Sr5Ca3Ru2N8 (space group #1) by r2SCAN → ρ 4.772 g/cm^3, nearest-neighbor distance averaged over all atoms 2.181 Å, lattice parameter a 6.212 Å, unit-cell parameter b 6.259 Å, cell length c 8.844 Å, mean nearest-neighbour (NN) distance of calcium for a coordination number of 4 2.456 Å
Nb2Te (space group #129) by rev-vdW-DF2 → electronic DOS in a window of about ±0.4 eV centered on the Fermi energy 0.673 states/eV per atom
Rb3YCl6 (space group #148), lattice fixed to that of Rb3YBr6 by HSE06 → calculated E_g 6.1 eV
NiCu3 (space group #221), lattice fixed to that of PtCu3 by r2SCAN+rVV10 → magnetic moment per atom 0.0 Bohr magnetons per atom
W2GaC (space group #160) by MACE-MPA-0 (machine-learned potential) (remark: without LO-TO splitting) → ω_max(Γ) 373 cm⁻¹
L12 HfPt3 (space group Pm-3m), -1.5% biaxial strain in the (001) plane by HSE06 → lowest q = 0 optical phonon frequency ν_opt (minus sign if imaginary) 111.9 cm⁻¹
In2B3As2Sb3 (space group #160) by HSE06 → heat of formation 0.2 eV per atom
SrCaSn2O6 (space group #44) by TASK → calculated minimum direct energy gap 3.706 eV